Computed values

compound	space group	case	theory	result
Ta2NbWCo8	P3m1	neutral V_{Ta} defect (next to 12 Co, 3 Ta and 1 W), 36-atom cell	r2SCAN+rVV10	DOS within ~0.4 eV of EF 1.071 states/eV per atom; spin polarisation near the Fermi level -28.06 %; total spin moment per cell 40.95 Bohr magnetons; largest atomic spin magnetic moment 1.798 Bohr magnetons
KCuHfS3	Cmcm	Nb_{Hf} defect, 1 in 6	PBEsol+SOC	total spin moment per cell 0.998 Bohr magnetons; largest atomic spin magnetic moment 0.603 Bohr magnetons; maximum magnitude of the site-projected orbital moment 0.072 Bohr magnetons